{"formula": "CsIBr2", "sg": "Pnma", "xc": "HSE06", "calculated energy gap [eV]": 3.1}
{"formula": "Sr₂YMnO₅", "sg": "Cmcm, orthorhombic", "xc": "r2SCAN+U", "remark": "the magnetic order is undecided", "magnetization M [μB per atom]": 0.4}
{"formula": "MnCo₄Al₃", "sg": "Im3̄m, cubic", "xc": "r2SCAN", "elastic shear modulus [GPa]": 113, "modulus of elasticity [GPa]": 282}
{"formula": "NiVF₄", "sg": "Pmna, orthorhombic", "xc": "r2SCAN+U", "remark": "the magnetic order is undecided", "largest site-resolved magnetic moment [Bohr magnetons]": 1.57, "saturation magnetic polarisation Js [T]": 0.13, "energy of the lowest non-ferromagnetic order relative to the ferromagnetic state [meV per magnetic atom]": -13}
{"formula": "Ba₅LaRu₂Nb₈O₃₀", "sg": "P4/m, tetragonal", "case": "double counting: following, bands: pbesol, kelvin: 600", "xc": "PBEsol+DMFT at 600 K, paramagnetic", "paramagnetic DMFT band gap [eV]": 0.0, "DMFT mass renormalization": 1.56, "Sommerfeld parameter γ per f.u. in dynamical mean-field theory (DMFT) [mJ/(mol K²)]": 13.9, "largest long-lived local moment along one axis in paramagnetic DMFT [Bohr magnetons]": 0.44, "largest single-axis instantaneous local moment from dynamical mean-field theory [Bohr magnetons]": 1.49}
{"formula": "Hf₃Ta₃Bi₂", "sg": "R32, rhombohedral", "case": "(101̄0) surface", "xc": "r2SCAN", "work function [eV]": 3.6}
{"formula": "V₃Zn₃C", "sg": "Fd3̄m, cubic", "xc": "PBEsol", "E_f [eV atom⁻¹]": -0.3}
{"formula": "Sc2GaAl", "sg": "Fm-3m", "xc": "r2SCAN", "volume per atom [Å³ per atom]": 19}
{"formula": "GdZrO₄", "sg": "P1̄, triclinic", "xc": "r2SCAN", "remark": "the magnetic order is undecided", "largest site-resolved magnetic moment [Bohr magnetons]": 6.88, "saturation magnetic polarisation Js [T]": 0.05, "energy of the lowest non-ferromagnetic order relative to the ferromagnetic state [meV per magnetic atom]": -4}
{"formula": "LiCrB2O5(OH)", "sg": "P-1", "xc": "r2SCAN+U", "remark": "the magnetic order is undecided", "largest site-resolved magnetic moment [Bohr magnetons]": 1.65, "saturation magnetic polarisation Js [T]": 0.28, "energy of the lowest non-ferromagnetic order relative to the ferromagnetic state [meV per magnetic atom]": 1}
{"formula": "FePdAs3Se", "sg": "P21", "xc": "PBEsol", "E_f [eV atom⁻¹]": -0.3}
{"formula": "LaIn₃O₆", "sg": "Pmc2₁, orthorhombic", "xc": "r2SCAN", "calculated direct band gap [eV]": 1.87}